Calculated properties

r2SCAN predicts that a dangling bond on a Ga atom bonded to three As, with F added, near the interface of HfO$_2$ on GaAs(110) (0.9 Å below interface 1 on the GaAs side, top HfO$_2$/GaAs(110) interface) (remark: one site in one model; the site was built around H, so may be tight; a lower structure may be missing; the passivant also bonds to other atoms; not checked against measurements) has a detachment energy of fluorine as a free atom, with the charge state staying at 0 of 6.07 eV, a binding energy relative to an isolated F atom (positive if bound) with the Fermi level at the valence band maximum of GaAs of 5.35 eV, a binding energy with respect to free atomic fluorine for a mid-gap Fermi level in GaAs (positive means favourable) of 5.77 eV and an E$_b$ vs. free F atom (E$_F$ = E$_c$ of GaAs, > 0 if bound) of 6.06 eV. HISS gives an O vacancy with added F near the interface of Al2O3 on GaN(0001) (4.8 Å into the amorphous Al2O3 from interface 1, the Ga face, (0001), of GaN against Al2O3) (remark: one site in one model; a lower state of another sort isn't counted; a lower structure may be missing; not checked against measurements) a binding energy relative to an isolated F atom (positive if bound) with the Fermi level at the valence band maximum of GaN of 4.55 eV and a binding energy with respect to free atomic fluorine for a mid-gap Fermi level in GaN (positive means favourable) of 6.58 eV. r2SCAN predicts that the C_Si–F complex near the interface between SiO$_2$ and the polar faces of 4H-SiC (0.8 Å deep in 4H-SiC, interface 1, Si-face (0001) 4H-SiC/SiO$_2$) (remark: one site in one model; not checked against measurements) has a detachment energy of fluorine as a free atom, with the charge state staying at 0 of 5.36 eV, a detachment energy of fluorine as a free atom, with the charge state staying at -1 of 4.11 eV, an E$_{bind}$(F) (isolated-atom reference, exothermic positive, E$_F$ at midgap of 4H-SiC) of 5.36 eV and an E$_{bind}$(F) (isolated-atom reference, exothermic positive, E$_F$ = E$_{CBM}$ of 4H-SiC) of 5.13 eV. HISS predicts that an O vacancy with added F near the interface of SiO2 on Si0.75Ge0.25(001) strained to Si (0.3 Å into the Si0.75Ge0.25 from interface 1) (remark: one site in one model; not checked against measurements) has a detachment energy of fluorine as a free atom, with the charge state staying at 0 of 4.32 eV, a binding energy relative to an isolated F atom (positive if bound) with the Fermi level at the valence band maximum of Si$_{0.75}$Ge$_{0.25}$ of 5.27 eV, a binding energy with respect to free atomic fluorine for a mid-gap Fermi level in Si$_{0.75}$Ge$_{0.25}$ (positive means favourable) of 4.68 eV and an E$_b$ vs. free F atom (E$_F$ = E$_c$ of Si$_{0.75}$Ge$_{0.25}$, > 0 if bound) of 4.49 eV. HSE06 predicts that C on O's site with added F near the interface of amorphous Al2O3 on amorphous InGaZnO4 (1.2 Å into the amorphous InGaZnO4 from interface 1) (remark: one site in one model; its depth differs with its charge; includes a wider rearrangement of the stack; not checked against measurements) has a detachment energy of fluorine as a free atom, with the charge state staying at -1 of 5.11 eV. HISS predicts that an O vacancy with added F near the interface of Al2O3 on Ge(001) (0.4 Å into the amorphous Al2O3 from interface 1, the upper (001) face of Ge against Al2O3) (remark: one site in one model; includes a wider rearrangement of the stack; not checked against measurements) has a detachment energy of fluorine as a free atom, with the charge state staying at 0 of 4.02 eV, a binding energy referenced to a single F atom in vacuum (p-type limit with E$_F$ at the Ge VBM, positive for exothermic binding) of 4.68 eV and a binding energy relative to an isolated F atom with the Fermi level at Ge midgap (positive = bound) of 4.21 eV. HSE06 predicts that N on O's site with added F near the interface of amorphous SiO2 on amorphous InGaZnO4 (1.3 Å into the amorphous InGaZnO4 from interface 1) (remark: one site in one model; includes a wider rearrangement of the stack; a lower state of another sort isn't counted; an unsure charge correction; its depth differs with its charge; not checked against measurements) has a detachment energy of fluorine as a free atom, with the charge state staying at +5 of 2.80 eV and an E$_b$(F) at E$_F$ = midgap of a-InGaZnO$_4$ (vs. free F atom, E$_b$ > 0 means bound) of 4.11 eV. HISS gives substitutional Al on an Ga site with added F near the amorphous HfO$_2$/amorphous InGaZnO$_4$ interface (a-InGaZnO$_4$ side of interface 1, d = 1.0 Å) (remark: one site in one model; the passivant doesn't stay bonded at the defect; includes a wider rearrangement of the stack; not checked against measurements) a detachment energy of fluorine as a free atom, with the charge state staying at 0 of 2.09 eV, a detachment energy of fluorine as a free atom when the Fermi level lies at the valence band edge of amorphous InGaZnO$_4$ of 5.06 eV and an E$_b$(F) at E$_F$ = midgap of a-InGaZnO$_4$ (vs. free F atom, E$_b$ > 0 means bound) of 3.28 eV. HSE06 predicts that the oxygen vacancy with an added fluorine atom near the interface of monoclinic HfO$_2$(001) deposited on amorphous SiO$_2$ (defect depth 1.5 Å from interface 1, host m-HfO$_2$) (remark: one site in one model; not checked against measurements) has a detachment energy of fluorine as a free atom, with the charge state staying at +1 of 7.27 eV, a detachment energy of fluorine as a free atom, with the charge state staying at 0 of 6.11 eV, a detachment energy of fluorine as a free atom, with the charge state staying at -1 of 6.84 eV and a binding energy (positive if bound) relative to a free F atom (Fermi level at the CBM of monoclinic HfO2) of 6.84 eV. HISS gives an N dangling bond (back-bonded to two Si atoms) with added F near the Si$_2$N$_2$O/Si(001) interface (a-Si$_2$N$_2$O side of interface 2, d = 3.2 Å) (remark: one site in one model; the site was built around H, so may be tight; a lower structure may be missing; not checked against measurements) a detachment energy of fluorine as a free atom, with the charge state staying at 0 of 2.92 eV, a binding energy referenced to a single F atom in vacuum (p-type limit with E$_F$ at the Si VBM, positive for exothermic binding) of 2.92 eV, a binding energy relative to an isolated F atom with the Fermi level at Si midgap (positive = bound) of 2.37 eV and a binding energy relative to an isolated F atom with the Fermi level at the Si conduction band minimum (positive = bound) of 1.67 eV. HSE06 gives O vacancy with added F near the amorphous HfO$_2$/amorphous Al$_2$O$_3$ interface (a-HfO$_2$ side of interface 1, d = 0.9 Å) (remark: one site in one model; not checked against measurements) an E$_b$(F) at E$_F$ = E$_C$ of a-HfO$_2$ (vs. free F atom, E$_b$ > 0 means bound) of 4.71 eV. HSE06 gives the oxygen vacancy with an added fluorine atom near the interface of amorphous Al$_2$O$_3$ deposited on β-Ga$_2$O$_3$($\bar{2}$01) (a-Al$_2$O$_3$ side of interface 2, d = 1.0 Å) (remark: one site in one model; not checked against measurements) a detachment energy of fluorine as a free atom, with the charge state staying at +1 of 7.41 eV. HISS predicts that an O vacancy with added F near the SiO$_2$/GaN(1$\bar{1}$00) interface (a-SiO$_2$ side of interface 1, d = 0.7 Å) (remark: one site in one model; not checked against measurements) has a detachment energy of fluorine as a free atom, with the charge state staying at +1 of 6.32 eV, a detachment energy of fluorine as a free atom, with the charge state staying at 0 of 3.84 eV, a binding energy relative to an isolated F atom (positive if bound) with the Fermi level at the valence band maximum of GaN of 5.80 eV, a binding energy with respect to free atomic fluorine for a mid-gap Fermi level in GaN (positive means favourable) of 5.89 eV and an E$_b$ vs. free F atom (E$_F$ = E$_c$ of GaN, > 0 if bound) of 4.06 eV. HSE06 predicts that O vacancy with added F near the amorphous La$_2$O$_3$/amorphous SiO$_2$ interface (a-SiO$_2$ side of interface 1, d = 0.3 Å) (remark: one site in one model; includes a wider rearrangement of the stack; its depth differs with its charge; not checked against measurements) has an E$_b$(F) at E$_F$ = E$_C$ of a-La$_2$O$_3$ (vs. free F atom, E$_b$ > 0 means bound) of 6.43 eV. r2SCAN predicts that O vacancy with added F near the amorphous ZrO$_2$/amorphous Al$_2$O$_3$ interface (a-ZrO$_2$ side of interface 1, d = 0.6 Å) (remark: one site in one model; a lower structure may be missing; not checked against measurements) has a detachment energy of fluorine as a free atom when the Fermi level lies at the valence band edge of amorphous ZrO$_2$ of 3.26 eV and an E$_b$(F) at E$_F$ = midgap of a-ZrO$_2$ (vs. free F atom, E$_b$ > 0 means bound) of 5.26 eV. r2SCAN predicts that the Si_2Ge≡Ge• dangling bond with added F, near the SiO$_2$/relaxed Si$_{0.5}$Ge$_{0.5}$(001) interface (distance from interface 1 into the Si$_{0.5}$Ge$_{0.5}$: 0.9 Å) (remark: one site in one model; the site was built around H, so may be tight; a lower structure may be missing; not checked against measurements) has a detachment energy of fluorine as a free atom, with the charge state staying at 0 of 5.02 eV, a binding energy relative to an isolated F atom (positive if bound) with the Fermi level at the valence band maximum of Si$_{0.5}$Ge$_{0.5}$ of 5.02 eV, a binding energy with respect to free atomic fluorine for a mid-gap Fermi level in Si$_{0.5}$Ge$_{0.5}$ (positive means favourable) of 4.81 eV and an E$_b$ vs. free F atom (E$_F$ = E$_c$ of Si$_{0.5}$Ge$_{0.5}$, > 0 if bound) of 4.51 eV.